RPBE on rescaled rev-vdW-DF2 geometries run on single Ge_Si defect 4.4 Å beneath the Si-terminated t-WSi₂(112) surface (remark: the same calculation in rev-vdW-DF2 missed its lab check on pure metals) finished: formation energy of substitutional Ge on the Si site (referenced to the elemental solids) = 0.74 eV
RPBE on rescaled rev-vdW-DF2 geometries run on I substituting for one Ru atom 2.3 Å beneath the stepped Ru(101̄5) surface (remark: the same calculation in rev-vdW-DF2 missed its lab check on pure metals; metastable, as a structure with a displaced host atom lies over 1 eV lower) finished: I_Ru defect formation energy with chemical potentials fixed by gas-phase HI minus ½ H₂ for I and the elemental solid for Ru = 3.90 eV, segregation energy relative to the equivalent site 3.9 Å below the surface (negative if this site is favored) = -0.21 eV
RPBE on rescaled rev-vdW-DF2 geometries run on one Ru dopant at a first-layer Cu lattice site of the Cu(110) slab (remark: the same calculation in rev-vdW-DF2 missed its lab check on pure metals) finished: formation energy of substitutional Ru on the Cu site (referenced to the elemental solids) = 1.92 eV, segregation energy relative to the equivalent site 3.7 Å below the surface (negative if this site is favored) = 1.02 eV
BEEF-vdW on rescaled rev-vdW-DF2 geometries run on Al/Ir-terminated IrAl(110) with one Ir atom 2.3 Å below the surface replaced by Ta (remark: the same calculation in rev-vdW-DF2 missed its lab check on pure metals) finished: formation energy of substitutional Ta on the Ir site (referenced to the elemental solids) = 1.66 eV, segregation energy relative to the equivalent site 4.4 Å below the surface (negative if this site is favored) = -1.25 eV